MoOF<sub>4</sub>* → MoOF<sub>3</sub>* + F* on Mo(110) precovered with 10.7 CO/nm², 1.12 nm² cell by rev-vdW-DF2 (remark: this method missed its lab check on clean surfaces' barriers; it binds differently on the clean surface) -> coverage-induced shift of the transition-state energy from its clean-surface value, both relative to the gas phase 2.89 eV